Computed values

rVV10 run on Hf2TaS5Te (P3m1), Cl substituting for S (site 4 of 5), 1 in 20 finished: substitution energy E_sub = -0.04 eV
r²SCAN run on Sr2IrZn7 (P-4m2), neutral Zn vacancy (site 3 of 5), 30-atom cell finished: average nearest-neighbor outward relaxation at the defect site = -0.046 Å, greatest distance moved by any host atom = 0.264 Å